Computed values

ωB97X-D3(BJ) gives the transition state of the gas-phase protolysis Ta(OH)2Br3 + H2O → Ta(OH)3Br2 + HBr (singlet path, step 2 of 2) a magnitude of the imaginary frequency of 400 cm-1 and a total Hirshfeld charge on the first reactant's atoms of -0.07 e.
B3LYP-D4/C-PCM gives the first transition state in the aqueous cleavage of the W-O bond of WO2(OH)-OWO2OH (a cluster model of WO3) by acetic acid (3 further explicit waters, etchant at 1 mol/L, a path on which the metal first binds the new group; at this point: W-O forms) a magnitude of the imaginary frequency of 32 cm-1.